Calculations on BaMg2Sb2 (C2/c) with HSE06 yield a calculated E_gap of 1.64 eV.
Calculations on Be3MgSeTe3 (R3m) with r2SCAN-L yield a calculated E_gap of 1.85 eV.
As measured, MoTe2 (P63/mmc) has a band gap of 1.0 eV (single crystal, resistivity versus temperature). Calculations on 2H-molybdenum(IV) telluride (P63/mmc) with DD-r2SCANH yield a calculated E_gap of 1.12 eV.
Calculations on Pt2CuAs (Fm-3m) with HSE06 yield a calculated E_gap of 0.00 eV.